Calculated properties

film of AlB2-type YSi2(10-11) on orthorhombic AlInN2(010) [wurtzite (10-10)] by r2SCAN+rVV10 with HSE06 band edges (remark: this method failed a lab check: a barrier's change between two metals on one substrate) => φBn 0.350 eV, φBp 2.16 eV
film of fcc Au(110) on monoclinic Ba3As14(010) by r2SCAN+rVV10 with HSE06 band edges (remark: this method failed a lab check: a barrier's change between two metals on one substrate) => φBn 0.886 eV, φBp 0.872 eV